1. columbite-type ZnV2O6: py-sc-fermi, on r²SCAN's energies with HSE06's band edges (remark: or more) log10 of the dissolved donor concentration in cm⁻³ 21.5